Calculated properties

O at the Σ5 (310)[001] symmetric tilt grain boundary in fcc Ir, one solute atom per 0.94 nm²; r2SCAN (remark: this method missed its lab check); minimum segregation energy over all sites, relative to a substitutional site in bulk Ir (negative if bound) -1.35 eV